DFT results

1. In2Mg5 in C2/m: PBE avg. distance from In to its 10 NNs 3.067 Å